Relaxed structures from a DFT study of these cases:
- an O vacancy with 2 N in place of 2 O beside it near the interface of HfO2 on Si(001)
- an O vacancy near the interface of HfO2 on Si(001)

They can include metastable forms and reference structures, such as a clean host or a free molecule. Learned potentials proposed many of the starting structures, and made any amorphous part.

A periodic cell (H4Hf39N2O87Si104), relaxed in r2SCAN:
236
Lattice="10.8885 0 0 0 10.8885 0 -0.3885 -0.5417 31.6355" pbc="T T T"
O 1.332 9.382 0.175
O 1.173 4.166 0.278
Si 7.627 8.415 0.391
Si 0.142 10.495 0.392
Si 5.343 10.726 0.436
Si 2.403 3.109 0.532
Si 10.856 5.216 0.642
Si 7.438 3.202 0.737
Si 5.831 5.004 0.696
Si 2.384 8.245 0.71
Si 1.218 1.347 1.663
Si 9.31 9.511 1.707
Si 6.511 1.37 1.848
Si 9.287 4.066 1.928
Si 3.966 4.153 1.917
Si 6.678 6.825 1.893
Si 3.912 9.534 1.901
Si 1.115 6.776 1.978
Si 7.994 0.019 3.123
Si 10.713 2.641 3.144
Si 2.526 0.057 3.18
Si 5.271 8.158 3.24
Si 10.608 8.187 3.217
Si 5.197 2.704 3.287
Si 2.573 5.478 3.278
Si 8.032 5.51 3.301
Si 9.336 1.351 4.55
Si 1.171 4.055 4.541
Si 1.136 9.567 4.534
Si 6.646 9.555 4.547
Si 3.848 1.364 4.634
Si 6.607 4.108 4.586
Si 3.891 6.848 4.636
Si 9.354 6.846 4.673
Si 5.264 0.007 5.933
Si 10.678 0.013 5.94
Si 7.985 2.737 5.922
Si 10.736 5.442 5.945
Si 2.499 8.216 5.937
Si 2.501 2.739 5.973
Si 5.25 5.466 5.97
Si 7.963 8.212 5.976
Si 1.135 1.381 7.321
Si 6.614 1.384 7.304
Si 3.876 4.108 7.327
Si 9.341 4.102 7.294
Si 1.177 6.826 7.324
Si 6.601 6.846 7.33
Si 3.882 9.555 7.299
Si 9.33 9.56 7.337
Si 2.521 0.025 8.656
Si 7.965 0.034 8.696
Si 5.249 2.746 8.676
Si 10.681 2.756 8.684
Si 2.535 5.475 8.704
Si 7.988 5.478 8.653
Si 5.222 8.2 8.685
Si 10.687 8.184 8.685
Si 3.863 1.385 10.029
Si 6.622 4.133 10.017
Si 1.176 9.553 10.034
Si 9.322 1.412 10.056
Si 1.152 4.116 10.059
Si 3.89 6.839 10.076
Si 9.323 6.827 10.055
Si 6.583 9.561 10.055
Si 10.701 0.036 11.38
Si 5.218 0.051 11.41
Si 2.51 2.737 11.41
Si 7.973 2.804 11.407
Si 5.285 5.481 11.411
Si 10.699 5.492 11.433
Si 2.511 8.197 11.428
Si 7.921 8.162 11.409
Si 6.564 1.475 12.733
Si 3.902 4.109 12.727
Si 9.311 9.555 12.681
Si 1.145 1.385 12.798
Si 9.326 4.162 12.809
Si 1.16 6.848 12.826
Si 3.887 9.546 12.784
Si 6.601 6.809 12.861
Si 7.943 0.07 13.957
Si 2.511 0.004 14.141
Si 2.612 5.458 14.118
Si 10.6 8.221 14.117
Si 5.24 2.837 14.172
Si 10.679 2.783 14.152
Si 5.207 8.185 14.193
Si 8.014 5.492 14.268
Si 9.207 1.416 15.382
Si 6.662 9.619 15.36
Si 3.919 1.357 15.478
Si 1.184 4.179 15.49
Si 1.133 9.521 15.478
Si 3.865 6.797 15.63
Si 6.613 4.146 15.656
Si 9.326 6.919 15.66
Si 10.377 -0.153 16.619
Si 1.948 7.681 16.697
Si 5.443 0.103 16.775
Si 2.551 2.726 16.758
Si 0.278 5.935 16.784
Si 7.628 2.387 16.87
Si 7.967 8.458 16.917
Si 5.664 5.905 16.994
O 6.537 7.339 17.124
O 9.32 9.594 17.195
O 6.532 1.225 17.343
O 4.8 10.071 17.975
O 10.586 0.518 18.106
H 8.324 2.916 18.066
H 2.166 8.069 18.104
O 0.045 5.385 18.282
N 2.546 2.493 18.378
O 5.582 5.749 18.636
O 7.66 8.861 18.591
Hf 5.872 7.941 19.159
Hf 1.09 1.41 19.433
Hf 9.195 10.192 19.356
O 1.693 10.279 19.484
O 3.874 7.885 19.61
Hf 3.649 9.992 19.748
O 8.098 0.914 19.81
O 10.595 2.78 19.802
O 8.567 6.041 19.759
N 5.921 2.989 19.891
Hf 10.144 4.766 19.997
O 10.179 8.591 20.069
Hf 3.896 3.136 20.163
O 4.186 0.997 20.263
Hf 6.811 4.819 20.438
O 2.542 4.603 20.529
O 5.609 9.676 20.515
Hf 6.251 1.108 20.651
O 8.541 3.716 20.7
O 10.505 0.277 20.794
O 6.638 7.231 20.78
O 2.021 1.951 21.125
O 4.879 5.098 21.143
Hf 3.341 6.544 21.167
Hf 8.641 7.626 21.171
Hf 9.274 1.95 21.384
Hf 0.818 9.467 21.425
O 8.105 9.637 21.423
O 1.546 7.548 21.546
O 0.42 5.15 21.556
O 2.823 10.02 21.684
O 7.341 1.927 22.133
O 3.965 2.916 22.263
Hf 1.737 3.717 22.344
O 4.458 7.69 22.309
O 9.22 6.097 22.394
O 6.94 4.841 22.515
O 5.317 0.44 22.608
Hf 3.326 0.845 22.631
O -0.17 2.757 22.591
O 10.196 8.436 22.609
Hf 5.887 8.982 22.566
O 3.063 5.441 22.971
Hf 0.264 6.612 22.995
Hf 5.046 4.48 23.231
O 7.587 7.892 23.154
O 9.194 0.808 23.355
O 0.716 10.341 23.4
Hf 8.843 9.711 23.566
O 2.071 2.055 23.695
Hf 6.881 1.378 24.026
Hf 7.889 5.928 23.991
O 6.964 10.243 24.012
Hf 0.221 1.398 24.113
O 0.932 4.917 24.1
O 1.648 7.629 24.346
O 3.227 -0.34 24.429
O 5.946 3.111 24.392
O 5.76 5.963 24.492
O 5.131 8.64 24.682
O 9.981 6.575 24.809
Hf 2.671 5.937 24.986
O 3.692 4.168 25.086
O 8.578 4.35 25.212
Hf 1.593 9.513 25.225
O 0.265 2.796 25.545
O 5.236 1.155 25.562
O 8.991 9.554 25.565
O 0.779 0.366 25.845
O 8.035 1.421 25.752
Hf 10.553 4.744 25.775
O 7.697 6.999 25.796
Hf 4.648 10.187 25.877
Hf 5.739 7.264 26.039
Hf 4.472 2.882 26.322
O 3.722 6.845 26.464
Hf 9.446 7.727 26.525
O 1.458 5.619 26.57
O 0.379 8.637 26.756
O 3.002 9.452 26.806
Hf 7.844 3.224 26.853
O 5.976 4.105 26.865
O 6.269 9.219 26.977
Hf 8.017 -0.177 27.249
O 2.579 2.637 27.312
Hf 0.521 1.782 27.371
O 9.816 3.342 27.373
O 9.928 5.954 27.494
O 9.831 0.449 27.843
O 4.47 0.305 27.938
O 7.105 1.645 27.986
Hf 2.38 6.672 28.118
O 6.178 6.713 28.058
O 8.886 8.862 28.145
O 1.431 0.189 28.594
O 7.849 4.285 28.715
O 3.726 5.288 28.654
Hf -0.072 9.685 28.683
O 4.777 2.927 28.774
Hf 5.888 4.863 28.841
Hf 3.123 9.91 28.841
Hf 10.161 4.612 29.016
O 1.655 8.439 29.033
O 0.601 2.97 29.08
Hf 2.579 3.603 29.109
Hf 6.397 8.453 29.134
O 6.95 -0.477 29.167
O 1.255 5.366 29.183
O 4.409 8.415 29.197
Hf 5.644 1.123 29.256
O 7.493 7.392 30.501
O 10.178 10.199 30.503
O 4.41 -0.052 30.638
O 2.797 2.469 30.746
O 5.41 4.885 30.768
H 7.274 2.308 30.899
O 9.781 5.135 30.892
H 2.659 7.019 31.201
O 6.075 9.041 31.606

A periodic cell (H4Hf39N2O87Si104, charge +1, net moment 1 μB), relaxed in r2SCAN:
236
Lattice="10.8885 0 0 0 10.8885 0 -0.3885 -0.5417 31.6355" pbc="T T T"
O 1.343 9.362 0.163
O 1.189 4.153 0.289
Si 7.651 8.396 0.381
Si 0.163 10.481 0.387
Si 5.381 10.732 0.426
Si 2.404 3.078 0.536
Si 10.863 5.197 0.639
Si 7.459 3.188 0.728
Si 5.838 4.978 0.712
Si 2.406 8.227 0.673
Si 1.233 1.32 1.664
Si 9.336 9.485 1.691
Si 6.548 1.353 1.843
Si 9.305 4.037 1.923
Si 3.981 4.113 1.914
Si 1.143 6.758 1.948
Si 6.701 6.804 1.885
Si 3.938 9.515 1.863
Si 8.023 -0.008 3.103
Si 10.73 2.611 3.134
Si 2.554 0.025 3.159
Si 5.287 8.136 3.213
Si 10.636 8.161 3.19
Si 5.224 2.673 3.275
Si 2.589 5.453 3.252
Si 8.052 5.483 3.288
Si 9.359 1.315 4.528
Si 1.194 4.029 4.51
Si 1.161 9.535 4.502
Si 6.668 9.528 4.511
Si 3.875 1.329 4.607
Si 6.629 4.077 4.562
Si 3.912 6.818 4.601
Si 9.386 6.818 4.639
Si 5.292 -0.028 5.904
Si 10.702 -0.026 5.913
Si 2.527 2.71 5.938
Si 8.005 2.701 5.896
Si 5.266 5.43 5.939
Si 10.761 5.411 5.914
Si 2.52 8.181 5.907
Si 7.989 8.182 5.933
Si 9.368 4.066 7.247
Si 1.164 1.348 7.266
Si 6.638 1.345 7.27
Si 3.898 4.072 7.295
Si 1.201 6.788 7.286
Si 6.63 6.809 7.266
Si 3.909 9.516 7.251
Si 9.35 9.519 7.298
Si 2.546 -0.008 8.605
Si 5.274 2.704 8.649
Si 10.711 2.716 8.633
Si 8.008 5.442 8.599
Si 5.253 8.152 8.627
Si 7.987 -0.009 8.668
Si 2.552 5.437 8.68
Si 10.709 8.144 8.654
Si 3.878 1.339 9.983
Si 9.362 1.371 9.995
Si 1.17 4.061 10.014
Si 6.655 4.1 9.959
Si 3.931 6.802 10.016
Si 9.343 6.773 9.999
Si 1.204 9.524 9.969
Si 6.596 9.503 9.998
Si -0.139 0.012 11.337
Si 8.018 2.768 11.342
Si 5.218 -0.024 11.369
Si 2.534 2.691 11.385
Si 5.302 5.425 11.364
Si 10.701 5.424 11.396
Si 7.938 8.108 11.361
Si 2.555 8.18 11.357
Si 6.58 1.429 12.594
Si 9.349 9.509 12.581
Si 3.936 4.052 12.686
Si 1.224 6.79 12.685
Si 1.185 1.345 12.783
Si 9.355 4.081 12.795
Si 6.62 6.748 12.796
Si 3.874 9.513 12.781
Si 7.978 0.058 13.836
Si 10.686 8.164 13.961
Si 5.274 2.708 14.099
Si 2.62 5.431 14.053
Si 2.541 0.009 14.212
Si -0.129 2.746 14.187
Si 7.967 5.379 14.229
Si 5.2 8.097 14.152
Si 6.641 9.62 15.155
Si 9.225 1.352 15.318
Si 9.456 6.778 15.395
Si 1.117 9.441 15.425
Si 3.949 1.393 15.538
Si 1.349 4.096 15.488
Si 6.533 4.035 15.602
Si 3.893 6.707 15.601
Si 8.091 8.362 16.49
Si 10.328 -0.258 16.566
Si 0.361 5.883 16.731
Si 1.997 7.649 16.652
Si 5.516 0.034 16.785
Si 7.659 2.334 16.802
Si 3.115 3.223 17.011
Si 4.958 5.096 17.069
O 9.175 9.506 17.182
O 6.612 1.144 17.328
O 6.955 7.636 17.335
O 10.615 0.446 18.012
H 8.356 2.885 17.988
O 4.957 9.928 17.953
H 2.212 8.074 18.051
O 0.019 5.413 18.221
N 2.612 2.534 18.447
O 5.566 5.687 18.476
Hf 5.95 7.988 19.076
Hf 9.265 10.241 19.322
Hf 1.106 1.466 19.411
O 7.732 8.979 19.39
O 1.676 10.318 19.523
O 3.89 7.848 19.576
Hf 3.648 9.96 19.742
O 10.601 2.825 19.771
O 8.601 6.127 19.811
O 8.104 0.884 19.868
N 5.994 2.952 19.957
Hf 10.141 4.838 19.986
O 4.322 0.964 20.079
Hf 3.877 3.094 20.238
O 10.129 8.716 20.286
Hf 6.862 4.928 20.447
O 2.486 4.573 20.569
O 5.496 9.624 20.604
O 8.552 3.774 20.696
O 6.536 7.071 20.708
O 10.497 0.358 20.782
Hf 6.276 0.797 20.809
O 2.066 1.939 21.125
O 4.852 4.991 21.087
Hf 3.331 6.56 21.148
Hf 8.404 7.839 21.151
Hf 9.231 1.983 21.382
Hf 0.847 9.578 21.48
O 0.34 5.25 21.575
O 1.525 7.622 21.576
O 2.931 10.018 21.659
O 7.612 9.905 21.879
O 7.308 1.917 22.177
O 4.069 2.82 22.302
Hf 1.658 3.794 22.345
O 4.446 7.615 22.323
O 9.142 6.344 22.396
O 6.927 4.913 22.495
O -0.221 2.803 22.581
O 5.256 0.395 22.673
Hf 3.209 0.843 22.752
O 10.172 8.719 22.825
Hf 5.688 9.069 22.772
O 3.06 5.415 22.964
Hf 0.168 6.758 23.001
Hf 5.04 4.491 23.234
O 7.419 7.951 23.22
O 1.057 -0.285 23.288
O 9.219 0.75 23.39
O 2.042 2.218 23.715
Hf 8.618 9.741 23.714
Hf 7.847 5.999 24.005
Hf 0.206 1.449 24.106
Hf 6.792 1.469 24.092
O 0.876 5.024 24.069
O 6.061 3.248 24.432
O 1.642 7.709 24.353
O 3.301 -0.283 24.499
O 5.74 5.978 24.511
O 6.696 10.333 24.475
O 9.942 6.646 24.831
O 4.969 8.569 24.753
Hf 2.634 5.975 24.96
O 3.68 4.212 25.105
O 8.558 4.42 25.206
Hf 1.663 9.56 25.268
O 5.117 1.329 25.561
O 0.25 2.843 25.55
O 8.909 9.61 25.697
O 0.733 0.38 25.817
O 8.02 1.504 25.753
Hf 10.52 4.787 25.768
O 7.659 7.047 25.829
Hf 4.8 10.265 25.886
Hf 5.682 7.235 26.096
Hf 4.375 2.967 26.427
O 1.414 5.636 26.55
O 3.667 6.816 26.501
Hf 9.417 7.759 26.567
Hf 7.784 3.287 26.814
O 0.368 8.678 26.756
O 3.071 9.464 26.79
O 5.922 4.187 26.9
O 6.243 9.191 27.047
Hf 8.019 -0.135 27.286
Hf 0.475 1.816 27.37
O 2.501 2.687 27.356
O 9.759 3.366 27.356
O 9.893 5.977 27.505
O 4.495 0.334 27.921
O 9.822 0.481 27.872
O 7.085 1.699 27.983
Hf 2.311 6.655 28.114
O 6.124 6.73 28.113
O 8.894 8.883 28.21
O 1.437 0.209 28.562
O 7.819 4.32 28.734
O 3.662 5.294 28.699
Hf -0.064 9.707 28.684
O 4.729 2.953 28.777
Hf 3.132 9.919 28.788
Hf 5.853 4.887 28.873
Hf 10.066 4.612 29.012
O 1.661 8.453 29.016
O 0.518 2.97 29.1
O 6.955 -0.433 29.18
Hf 2.494 3.624 29.158
O 1.183 5.363 29.189
Hf 6.404 8.486 29.157
Hf 5.641 1.164 29.259
O 4.432 8.491 29.282
O 7.51 7.371 30.498
O 10.199 10.229 30.514
O 4.459 0.01 30.666
O 2.773 2.433 30.745
O 5.369 4.875 30.8
H 7.298 2.304 30.893
O 9.753 5.113 30.914
H 2.673 7.001 31.161
O 6.119 9.046 31.612

A periodic cell (H4Hf39N2O87Si104, charge +2), relaxed in r2SCAN:
236
Lattice="10.8885 0 0 0 10.8885 0 -0.3885 -0.5417 31.6355" pbc="T T T"
O 1.426 9.402 0.2
O 6.62 9.702 0.225
O 1.205 4.167 0.373
Si 7.695 8.462 0.425
Si 0.21 10.48 0.366
Si 2.42 3.093 0.561
Si -0.003 5.233 0.646
Si 5.516 10.865 0.574
Si 5.906 4.986 0.716
Si 2.502 8.272 0.683
Si 7.543 3.211 0.787
Si 1.249 1.334 1.715
Si 9.409 9.51 1.763
Si 4.041 4.131 1.945
Si 6.739 6.829 1.917
Si 4.005 9.58 1.906
Si 6.665 1.433 2.01
Si 9.351 4.085 1.992
Si 1.213 6.798 1.956
Si 2.587 0.048 3.191
Si 8.108 0.014 3.186
Si 10.771 2.646 3.176
Si 5.332 8.171 3.238
Si 10.709 8.18 3.222
Si 5.26 2.718 3.349
Si 2.632 5.472 3.262
Si 8.09 5.53 3.33
Si 1.235 4.062 4.547
Si 9.418 1.355 4.601
Si 6.667 4.129 4.624
Si 3.956 6.846 4.626
Si 1.21 9.562 4.556
Si 6.71 9.556 4.557
Si 3.896 1.364 4.653
Si 9.422 6.863 4.68
Si 5.32 -0.001 5.925
Si 8.036 2.727 5.931
Si 10.791 5.438 5.934
Si 2.558 8.198 5.932
Si 10.75 -0.001 5.958
Si 2.558 2.743 5.973
Si 5.293 5.47 5.976
Si 8.023 8.212 5.97
Si 1.195 1.384 7.305
Si 6.654 1.378 7.295
Si 3.923 4.105 7.326
Si 9.389 4.105 7.274
Si 1.222 6.817 7.31
Si 6.657 6.846 7.302
Si 3.938 9.547 7.275
Si 9.373 9.556 7.332
Si 2.57 0.014 8.619
Si 10.726 2.743 8.647
Si 8.025 5.468 8.616
Si 5.272 8.182 8.643
Si 8 0.02 8.68
Si 5.292 2.732 8.663
Si 2.568 5.463 8.691
Si 10.726 8.168 8.664
Si 3.893 1.371 9.997
Si 9.366 1.402 10.006
Si 1.178 4.093 10.028
Si 6.666 4.13 9.971
Si 3.938 6.835 10.023
Si 9.35 6.806 10.016
Si 6.607 9.538 10.017
Si 1.212 9.554 9.977
Si -0.139 0.034 11.331
Si 8.021 2.794 11.341
Si 5.221 0.001 11.373
Si 2.537 2.713 11.383
Si 10.701 5.448 11.397
Si 5.308 5.457 11.355
Si 7.942 8.136 11.368
Si 2.556 8.203 11.351
Si 6.583 1.456 12.597
Si 9.346 9.54 12.591
Si 3.936 4.089 12.674
Si 1.215 6.821 12.683
Si 1.179 1.367 12.776
Si 9.347 4.106 12.798
Si 6.615 6.774 12.8
Si 3.868 9.534 12.776
Si 7.974 0.088 13.84
Si 2.615 5.461 14.032
Si 10.68 8.186 13.963
Si 5.273 2.753 14.081
Si 5.181 8.114 14.147
Si 2.518 0.018 14.201
Si -0.148 2.753 14.175
Si 7.951 5.397 14.229
Si 6.61 9.649 15.137
Si 9.212 1.378 15.334
Si 1.333 4.115 15.443
Si 9.437 6.797 15.391
Si 1.099 9.457 15.438
Si 3.94 1.416 15.484
Si 6.523 4.054 15.616
Si 3.872 6.726 15.6
Si 8.048 8.377 16.51
Si 10.3 -0.249 16.573
Si 0.354 5.896 16.743
Si 1.984 7.665 16.664
Si 5.488 0.076 16.779
Si 7.65 2.363 16.825
Si 3.113 3.29 17.02
Si 4.945 5.122 17.069
O 9.14 9.514 17.165
O 6.615 1.147 17.3
O 6.864 7.652 17.28
O 4.874 10.008 17.924
O 10.578 0.435 18.021
H 8.354 2.907 18.006
H 2.207 8.08 18.062
O 0.005 5.375 18.203
N 2.598 2.547 18.407
O 5.53 5.711 18.475
Hf 5.941 7.968 19.105
O 7.742 8.91 19.331
Hf 9.23 10.216 19.336
Hf 1.096 1.443 19.408
O 1.663 10.307 19.485
O 3.873 7.86 19.561
O 10.574 2.789 19.743
Hf 3.635 9.96 19.747
O 8.088 0.876 19.843
O 8.557 6.065 19.758
N 5.937 2.956 19.886
Hf 10.096 4.799 19.976
O 4.183 0.988 20.183
Hf 3.911 3.132 20.21
O 10.136 8.67 20.243
Hf 6.799 4.832 20.426
O 2.475 4.584 20.538
O 5.518 9.662 20.543
Hf 6.226 1.026 20.689
O 8.532 3.728 20.696
O 6.526 7.064 20.727
O 10.486 0.318 20.778
O 1.991 1.938 21.123
O 4.82 5.04 21.097
Hf 3.317 6.561 21.137
Hf 8.418 7.779 21.132
Hf 9.237 1.951 21.375
Hf 0.814 9.524 21.457
O 0.323 5.191 21.554
O 1.493 7.578 21.561
O 2.876 9.989 21.65
O 7.715 9.758 21.817
O 7.321 1.914 22.154
O 3.984 2.858 22.287
Hf 1.665 3.754 22.317
O 4.423 7.663 22.286
O 9.121 6.262 22.366
O 6.899 4.85 22.493
O 5.271 0.433 22.62
O -0.229 2.767 22.582
Hf 3.232 0.845 22.66
Hf 5.733 9.068 22.667
O 10.148 8.629 22.782
O 3.037 5.42 22.952
Hf 0.147 6.692 22.971
Hf 5.01 4.469 23.214
O 7.409 7.893 23.244
O 0.961 -0.394 23.314
O 9.19 0.718 23.38
O 2.033 2.138 23.696
Hf 8.63 9.689 23.675
Hf 6.79 1.438 24.043
Hf 7.812 5.953 23.972
Hf 0.196 1.404 24.085
O 0.855 4.969 24.055
O 1.605 7.652 24.34
O 3.281 -0.324 24.428
O 6.008 3.199 24.426
O 6.687 10.298 24.389
O 5.697 5.936 24.495
O 4.98 8.522 24.703
O 9.907 6.595 24.809
Hf 2.604 5.928 24.934
O 3.636 4.16 25.074
O 8.531 4.362 25.18
Hf 1.632 9.532 25.17
O 5.122 1.274 25.538
O 0.221 2.793 25.537
O 7.996 1.462 25.741
Hf 10.485 4.732 25.734
O 8.87 9.553 25.678
O 0.738 0.344 25.816
Hf 4.795 10.214 25.789
O 7.621 6.953 25.855
Hf 5.644 7.196 26.059
Hf 4.362 2.918 26.37
O 1.379 5.548 26.525
O 3.632 6.755 26.497
Hf 9.38 7.706 26.531
O 0.334 8.644 26.736
O 3.074 9.377 26.696
Hf 7.752 3.258 26.788
O 5.884 4.156 26.885
O 6.223 9.169 27.007
Hf 7.998 -0.144 27.242
Hf 0.459 1.774 27.344
O 2.483 2.638 27.333
O 9.729 3.316 27.349
O 9.887 5.929 27.495
O 4.448 0.311 27.901
O 9.81 0.422 27.854
O 7.081 1.695 27.972
Hf 2.229 6.561 28.07
O 6.03 6.721 28.123
O 8.864 8.818 28.198
O 1.42 0.144 28.549
Hf -0.099 9.642 28.628
Hf 3.08 9.837 28.619
O 7.789 4.319 28.719
O 3.616 5.266 28.723
O 4.696 2.932 28.78
Hf 5.809 4.857 28.846
Hf 10.027 4.558 28.99
O 1.657 8.362 28.97
O 6.972 -0.441 29.136
O 0.497 2.909 29.098
Hf 2.477 3.568 29.132
Hf 6.435 8.49 29.085
Hf 5.614 1.13 29.221
O 1.142 5.29 29.195
O 4.517 8.704 29.435
O 7.494 7.455 30.542
O 10.206 10.161 30.509
O 2.76 2.438 30.774
O 5.408 4.861 30.81
O 4.721 0.277 30.892
O 9.748 5.079 30.926
H 7.428 2.273 30.988
H 2.764 7.046 31.172

A periodic cell (H4Hf39N2O87Si104), relaxed in HSE06:
236
Lattice="10.8885 0 0 0 10.8885 0 -0.3885 -0.5417 31.6355" pbc="T T T"
O 1.337 9.375 0.185
O 1.203 4.189 0.294
Si 7.65 8.409 0.417
Si 0.159 10.492 0.424
Si 5.385 10.743 0.446
Si 2.383 3.084 0.595
Si 10.857 5.207 0.657
Si 2.395 8.245 0.716
Si 7.445 3.198 0.781
Si 5.836 4.99 0.753
Si 1.217 1.328 1.713
Si 9.332 9.497 1.729
Si 6.544 1.353 1.882
Si 3.975 4.121 1.949
Si 6.696 6.818 1.918
Si 3.939 9.53 1.889
Si 9.31 4.046 1.951
Si 1.132 6.766 1.978
Si 8.021 0 3.142
Si 2.557 0.036 3.192
Si 10.721 2.622 3.176
Si 5.283 8.149 3.245
Si 10.633 8.168 3.225
Si 5.221 2.679 3.306
Si 2.583 5.464 3.283
Si 8.055 5.495 3.312
Si 1.196 4.035 4.546
Si 1.165 9.541 4.535
Si 6.669 9.533 4.547
Si 3.877 1.335 4.645
Si 9.357 1.322 4.571
Si 6.633 4.085 4.588
Si 3.911 6.825 4.634
Si 9.386 6.822 4.675
Si 5.294 -0.024 5.933
Si 10.708 -0.021 5.939
Si 8.005 2.709 5.924
Si 10.763 5.415 5.943
Si 2.522 8.187 5.934
Si 2.529 2.713 5.966
Si 5.271 5.437 5.961
Si 7.99 8.186 5.961
Si 1.17 1.348 7.3
Si 6.643 1.348 7.3
Si 3.906 4.072 7.32
Si 9.373 4.068 7.28
Si 1.208 6.79 7.318
Si 6.636 6.813 7.301
Si 3.914 9.518 7.286
Si 9.357 9.521 7.326
Si 2.555 -0.007 8.629
Si 8.017 5.445 8.621
Si 7.995 -0.008 8.681
Si 5.278 2.704 8.665
Si 10.719 2.718 8.655
Si 2.563 5.435 8.691
Si 10.714 8.145 8.669
Si 5.258 8.153 8.653
Si 3.891 1.339 10.013
Si 9.372 1.365 10.016
Si 1.185 4.062 10.04
Si 6.662 4.099 9.979
Si 3.941 6.789 10.042
Si 9.358 6.772 10.028
Si 1.216 9.515 9.993
Si 6.605 9.511 10.025
Si -0.129 0.004 11.342
Si 8.03 2.769 11.337
Si 5.234 -0.015 11.383
Si 2.548 2.694 11.396
Si 5.31 5.413 11.383
Si 10.727 5.429 11.408
Si 7.945 8.103 11.361
Si 2.564 8.159 11.363
Si 6.597 1.455 12.618
Si 9.353 9.503 12.589
Si 3.943 4.047 12.726
Si 1.25 6.782 12.733
Si 1.196 1.338 12.787
Si 9.367 4.079 12.788
Si 6.632 6.744 12.81
Si 3.888 9.49 12.774
Si 7.983 0.056 13.804
Si 10.688 8.156 13.963
Si 5.299 2.724 14.123
Si 2.647 5.418 14.102
Si 5.213 8.089 14.137
Si 2.557 -0.023 14.164
Si -0.121 2.751 14.153
Si 8.001 5.382 14.21
Si 6.674 9.601 15.15
Si 9.238 1.347 15.279
Si 9.477 6.771 15.429
Si 1.126 9.439 15.411
Si 3.978 1.319 15.5
Si 1.333 4.07 15.515
Si 6.579 4.083 15.63
Si 3.935 6.72 15.642
Si 8.127 8.375 16.425
Si 10.337 -0.252 16.533
Si 1.988 7.628 16.625
Si 5.541 0.014 16.736
Si 0.37 5.854 16.708
Si 7.669 2.321 16.751
Si 2.954 2.927 16.877
Si 5.106 5.216 17.186
O 9.184 9.525 17.19
O 6.636 1.129 17.302
O 7.016 7.768 17.399
N 4.045 3.987 17.674
H 8.383 2.836 17.947
O 10.586 0.449 18.011
H 2.169 8.065 18.028
O 4.995 9.957 18.009
O 0.061 5.418 18.248
N 2.441 2.094 18.257
O 5.719 5.917 18.579
Hf 5.939 8.047 19.051
Hf 9.245 10.269 19.267
Hf 1.016 1.421 19.404
O 7.691 9.071 19.499
O 3.823 7.965 19.629
O 1.642 10.298 19.593
Hf 3.865 3.103 19.663
Hf 3.648 10.094 19.706
O 10.565 2.874 19.79
O 8.705 6.24 19.82
O 8.111 0.942 19.877
O 5.781 3.52 19.98
Hf 10.208 4.886 19.982
O 4.535 1.064 20.081
O 10.14 8.777 20.232
Hf 6.922 5.058 20.393
O 3.09 4.746 20.583
O 8.533 3.874 20.675
O 6.554 7.13 20.736
O 5.409 9.625 20.702
O 10.446 0.388 20.829
Hf 6.379 0.602 20.879
O 2.187 2.142 20.993
Hf 8.473 7.846 21.13
Hf 3.179 6.756 21.171
Hf 9.229 2.076 21.358
O 0.63 5.272 21.461
Hf 0.791 9.652 21.487
O 1.479 7.715 21.634
O 2.876 10.205 21.665
O 7.549 9.974 21.944
O 7.283 1.964 22.125
Hf 1.895 3.779 22.312
O 4.423 7.627 22.329
O 6.608 5.066 22.401
O 9.158 6.204 22.386
O 4.108 2.917 22.466
O -0.177 2.818 22.552
O 5.331 0.396 22.742
Hf 3.347 0.957 22.728
O 10.048 8.627 22.709
Hf 5.697 9.031 22.814
O 3.192 5.42 23.006
Hf 0.159 6.713 23.017
O 7.455 7.955 23.216
O 0.836 -0.399 23.399
O 9.127 0.816 23.433
Hf 5.063 4.35 23.518
O 2.023 2.174 23.654
Hf 8.643 9.744 23.729
Hf 7.8 6.014 24.01
Hf 6.894 1.449 24.064
Hf 0.18 1.476 24.098
O 0.929 5.03 24.053
O 1.645 7.692 24.363
O 3.28 -0.235 24.456
O 6.406 3.301 24.538
O 6.742 10.34 24.532
O 5.751 5.991 24.621
O 9.963 6.669 24.82
O 4.969 8.608 24.763
Hf 2.663 5.983 24.981
O 3.728 4.159 25.239
O 8.596 4.492 25.196
Hf 1.64 9.597 25.256
O 5.116 1.417 25.51
O 0.263 2.861 25.544
O 8.958 9.626 25.685
O 0.757 0.435 25.837
O 8.068 1.485 25.782
Hf 10.541 4.801 25.771
O 7.667 7.104 25.797
Hf 4.795 10.337 25.85
Hf 5.691 7.303 26.162
O 3.667 6.849 26.523
Hf 4.319 2.878 26.644
O 1.43 5.647 26.552
Hf 9.442 7.775 26.568
Hf 7.732 3.299 26.733
O 0.375 8.703 26.749
O 3.091 9.541 26.764
O 5.862 4.152 26.959
O 6.227 9.242 27.052
Hf 8.016 -0.116 27.28
O 9.724 3.384 27.319
Hf 0.432 1.834 27.386
O 2.433 2.708 27.465
O 9.895 5.992 27.488
O 4.483 0.448 27.897
O 9.813 0.484 27.896
O 7.059 1.717 27.961
Hf 2.301 6.653 28.139
O 6.128 6.757 28.143
O 8.897 8.892 28.199
O 1.422 0.225 28.575
O 7.805 4.344 28.698
O 3.626 5.284 28.743
Hf -0.065 9.726 28.718
Hf 3.138 9.96 28.757
O 4.722 2.957 28.851
Hf 5.839 4.898 28.905
Hf 9.98 4.619 29.01
O 1.683 8.48 28.992
O 0.429 2.996 29.125
O 6.968 -0.409 29.179
O 1.133 5.387 29.193
Hf 6.414 8.518 29.21
Hf 5.667 1.181 29.3
Hf 2.386 3.657 29.262
O 4.441 8.547 29.257
O 7.515 7.395 30.527
O 10.208 10.232 30.538
O 4.489 0.028 30.67
O 2.722 2.421 30.784
O 5.4 4.875 30.828
H 7.252 2.316 30.929
O 9.745 5.1 30.921
H 2.654 7.027 31.192
O 6.116 9.056 31.599
